Computed values

At the SevenNet-l3i5 (machine-learned potential) level, stannite-type Cu2FeSnSe4 (ε_biax = +1% in the (001) plane) shows a strain energy of 0.849 meV per atom and an average in-plane stress (tensile positive) of 0.576 GPa.
According to MACE-MPA-0 (machine-learned potential), SnSiO4 in P21 (ε_biax = +1.6% in the (100) plane) has a strain energy of 1.377 meV per atom and an average in-plane stress (tensile positive) of 0.762 GPa.